First-principles data

cubic strontium titanium oxide (Pm3̄m, cubic), V_Sr⁰ center, pure-element reservoirs, 40-atom supercell by PET-OMat-S (machine-learned potential) -> E_f 8.0 eV
hexagonal Cu₁₂AlZnBi₂ (P6̄m2, hexagonal) by vdW-DF-cx -> theoretical bandgap energy 0.0 eV
orthorhombic RuNi₂Al₃ (Cmmm, orthorhombic) by GGA-PBEsol -> bulk modulus B_0 188 GPa
CdMnBr3Cl, sheet by GGA-PBEsol -> maximum site-projected spin moment 4.411 μB, mixing energy relative to isostructural CdMnCl₄ and CdMnBr₄ sheets 1.037 meV/atom
M'-YTaO4 (P2/c), neutral Y vacancy, 24-atom cell, from the pure elements by PET-OMat-S (machine-learned potential) -> E_f 14.1 eV
RbSrCO₃F, thin (112̄0)-oriented layer, ≈8 Å thick, O → S substitution at the outermost O sites by LDA -> theoretical bandgap energy 2.9 eV
NiCu, thin (112̄0)-oriented layer, thickness ≈ 7 Å, indexed as {110} in the underlying cubic cell, Pt substituted for the outermost Cu by GGA-PBEsol -> WF 5.1 eV
In2AlP2As (P3m1), Se substituting for P (next to 3 Al and 1 In), 1 in 8 by RPBE+D3 (remark: doubtful: it includes the strain energy of another functional's geometry) -> substitutional energy 0.3 eV
orthorhombic Ti₂HgSn (Pmmm, orthorhombic), (110) face, 9.7 Å thick film by r²SCAN -> theoretical bandgap energy 0.0 eV
monoclinic TiSnSSe₃ (Pm, monoclinic) by r²SCAN+SOC -> electronic DOS in a window of about ±0.2 eV centered on the Fermi energy 0.218 states/eV per atom
β-MgPd3 (Pm-3m) by LDA (remark: doubtful: it includes the strain energy of another functional's geometry) -> formation energy -0.5 eV per atom
monoclinic Sn₂SiGeO₈ (Pm, monoclinic) by PBEsol+D3(BJ) (remark: doubtful: it includes the strain energy of another functional's geometry) -> formation energy -2.0 eV per atom